BiTaF₈ [P2₁/m] by r2SCAN and r2SCAN+rVV10 → electronic contribution to the dielectric constant 2.57, ε_ion 9.86, refractive index 1.60, Δn 0.075, sub-gap reflectivity R 0.053, electronic polarisability 11.9 Å³ per formula unit
Sr₂BiSbO₆ [C2/m], electron carriers by HSE06 + SOC → thermoelectric power at 900 K and a carrier density of 1e+18 cm⁻³ -638 uV/K, thermoelectric power at 900 K and a carrier density of 1e+19 cm⁻³ -442 uV/K, thermoelectric power at 900 K and a carrier density of 1e+20 cm⁻³ -257 uV/K, thermoelectric power at 900 K and a carrier density of 1e+21 cm⁻³ -118 uV/K
cubic Dy₂O₃, free holes by DFT-HSE06 → largest ratio of power factor to scattering time at 300 K 18 ×10¹⁰ W/(m K² s), largest ratio of power factor to scattering time at 600 K 21 ×10¹⁰ W/(m K² s), largest ratio of power factor to scattering time at 900 K 22 ×10¹⁰ W/(m K² s)
SrPd4O8 [R-3m], at 300 K by DFT-r2SCAN → lattice thermal conductivity 8.9 W/mK, isotope-pure lattice thermal conductivity (LTC) 9.0 W/mK, lattice thermal conductivity κL for 100 nm grains 6.4 W/mK, lattice thermal diffusivity 4.2 mm²/s, isochoric heat capacity Cv 2.09 MJ/(m³ K), Cv-weighted anharmonic phonon linewidth as % of frequency 1.4
SrCa2P2 [P-3m1] by r2SCAN and r2SCAN+rVV10 → electronic contribution to the dielectric constant 6.05, ε_ion 6.85, refractive index 2.46, Δn 0.068, sub-gap reflectivity R 0.178, electronic polarisability 21.2 Å³ per formula unit
SiAsS [P1̄], T = 300 K by r2SCAN+rVV10 → lattice thermal conductivity 9.4 W/mK, isotope-pure lattice thermal conductivity (LTC) 9.5 W/mK, lattice thermal conductivity κL for 100 nm grains 5.3 W/mK, lattice thermal diffusivity 6.2 mm²/s, isochoric heat capacity Cv 1.53 MJ/(m³ K), Cv-weighted anharmonic phonon linewidth as % of frequency 0.88
BaCaVO(PO₄)₂ [P2₁/c] by r2SCAN+U (remark: without LO-TO splitting) → ω_max(Γ) 1167 cm^-1
Sr₅(AsO₄)₃F apatite, free holes by HSE06 + SOC (remark: The holes are so heavy that they may hop rather than move in bands, which the calculation assumes) → thermoelectric power at 600 K and a carrier density of 1e+18 cm⁻³ 814 uV/K, thermoelectric power at 600 K and a carrier density of 1e+19 cm⁻³ 616 uV/K, thermoelectric power at 600 K and a carrier density of 1e+20 cm⁻³ 418 uV/K, thermoelectric power at 600 K and a carrier density of 1e+21 cm⁻³ 222 uV/K